Calculated properties

When Ir6HfSi4 (P-6m2, hexagonal) is calculated with r2SCAN, the Drude plasma frequency is 2.55 eV, the root-mean-square Fermi velocity is 2.85 ×10⁵ m/s, the figure of merit ρ0λ is 24.8 ×10⁻¹⁶ Ω m², the plasma frequency along the direction where it is lowest is 2.41 eV, the largest intraband plasma frequency is 2.81 eV and the ρλ product along the best axis is 24.0 ×10⁻¹⁶ Ω m². We ran r2SCAN on Au4Sr2GeSi3 (P-4m2, tetragonal) and found that its Drude plasma frequency is 5.03 eV, its root-mean-square Fermi velocity is 7.44 ×10⁵ m/s, its figure of merit ρ0λ is 15.2 ×10⁻¹⁶ Ω m², its plasma frequency along the direction where it is lowest is 4.09 eV, its largest intraband plasma frequency is 5.43 eV and its ρλ product along the best axis is 12.9 ×10⁻¹⁶ Ω m². We ran r2SCAN on AuPd8La3 (R3m, rhombohedral) and found that its Drude plasma frequency is 1.97 eV, its root-mean-square Fermi velocity is 2.95 ×10⁵ m/s, its figure of merit ρ0λ is 42.0 ×10⁻¹⁶ Ω m², its plasma frequency along the direction where it is lowest is 1.71 eV, its largest intraband plasma frequency is 2.08 eV and its ρλ product along the best axis is 37.6 ×10⁻¹⁶ Ω m². We ran r2SCAN on Rh3Ca4 (C2/c, monoclinic) and found that its Drude plasma frequency is 2.22 eV, its root-mean-square Fermi velocity is 2.55 ×10⁵ m/s, its figure of merit ρ0λ is 28.7 ×10⁻¹⁶ Ω m², its plasma frequency along the direction where it is lowest is 1.86 eV, its largest intraband plasma frequency is 2.50 eV and its ρλ product along the best axis is 21.6 ×10⁻¹⁶ Ω m². When Rh4La2CaSb3 (P-4m2, tetragonal) is calculated with r2SCAN, the Drude plasma frequency is 2.68 eV, the root-mean-square Fermi velocity is 3.52 ×10⁵ m/s, the figure of merit ρ0λ is 25.4 ×10⁻¹⁶ Ω m², the plasma frequency along the direction where it is lowest is 2.29 eV, the largest intraband plasma frequency is 2.85 eV and the ρλ product along the best axis is 21.9 ×10⁻¹⁶ Ω m². When Ru5AuAl6 (Immm) is calculated with r2SCAN, the Drude plasma frequency is 4.59 eV, the root-mean-square Fermi velocity is 6.05 ×10⁵ m/s, the figure of merit ρ0λ is 14.9 ×10⁻¹⁶ Ω m², the plasma frequency along the direction where it is lowest is 3.64 eV, the largest intraband plasma frequency is 5.01 eV and the ρλ product along the best axis is 12.2 ×10⁻¹⁶ Ω m². We ran r2SCAN on Hf4MoIr3 (I4/mmm) and found that its Drude plasma frequency is 4.38 eV, its root-mean-square Fermi velocity is 6.09 ×10⁵ m/s, its figure of merit ρ0λ is 16.2 ×10⁻¹⁶ Ω m², its plasma frequency along the direction where it is lowest is 3.10 eV, its largest intraband plasma frequency is 4.89 eV and its ρλ product along the best axis is 13.1 ×10⁻¹⁶ Ω m². When Ni14CoAs (Amm2, orthorhombic) is calculated with r2SCAN, the Drude plasma frequency is 3.87 eV, the root-mean-square Fermi velocity is 2.41 ×10⁵ m/s, the figure of merit ρ0λ is 10.5 ×10⁻¹⁶ Ω m², the plasma frequency along the direction where it is lowest is 3.82 eV, the largest intraband plasma frequency is 3.94 eV and the ρλ product along the best axis is 9.30 ×10⁻¹⁶ Ω m². When Sn2Ir2Ba2B (C2/m, monoclinic) is calculated with r2SCAN, the Drude plasma frequency is 2.57 eV, the root-mean-square Fermi velocity is 4.27 ×10⁵ m/s, the figure of merit ρ0λ is 33.5 ×10⁻¹⁶ Ω m², the plasma frequency along the direction where it is lowest is 1.58 eV, the largest intraband plasma frequency is 3.57 eV and the ρλ product along the best axis is 18.3 ×10⁻¹⁶ Ω m². When In2IrCo2Sc5 (P4/mbm, tetragonal) is calculated with r2SCAN, the Drude plasma frequency is 2.43 eV, the root-mean-square Fermi velocity is 2.87 ×10⁵ m/s, the figure of merit ρ0λ is 28.0 ×10⁻¹⁶ Ω m², the plasma frequency along the direction where it is lowest is 2.20 eV, the largest intraband plasma frequency is 2.83 eV and the ρλ product along the best axis is 25.8 ×10⁻¹⁶ Ω m². We ran r2SCAN on AlAuPd (Cmcm, orthorhombic) and found that its Drude plasma frequency is 7.53 eV, its root-mean-square Fermi velocity is 11.2 ×10⁵ m/s, its figure of merit ρ0λ is 9.89 ×10⁻¹⁶ Ω m², its plasma frequency along the direction where it is lowest is 6.78 eV, its largest intraband plasma frequency is 8.05 eV and its ρλ product along the best axis is 8.67 ×10⁻¹⁶ Ω m². When Ti2Pt2Cu2InAl (P-4m2) is calculated with r2SCAN, the Drude plasma frequency is 2.22 eV, the root-mean-square Fermi velocity is 2.48 ×10⁵ m/s, the figure of merit ρ0λ is 27.7 ×10⁻¹⁶ Ω m², the plasma frequency along the direction where it is lowest is 1.93 eV, the largest intraband plasma frequency is 2.35 eV and the ρλ product along the best axis is 26.1 ×10⁻¹⁶ Ω m².